{"compound": "HfCu", "space_group": "Cmcm", "method": "r²SCAN", "density [g/cm³]": 11.99, "energy above competing phases [meV/atom]": 54, "cohesive energy [eV/atom]": 5.29, "states at Fermi level [per eV per atom]": 0.88}
{"compound": "Cd2GeSiAs4", "space_group": "I-4", "method": "r²SCAN", "density [g/cm³]": 5.28, "energy above competing phases [meV/atom]": 0, "cohesive energy [eV/atom]": 2.95}